First-principles data

1. Mg3RhIr2Ga3 [P-62m]: DFT-r2SCAN atomic volume 15.5 Å³ per atom
2. Ge₃O₈Sr₂ [P2₁/c, #14]: DFT-r2SCAN C46 -10.0 GPa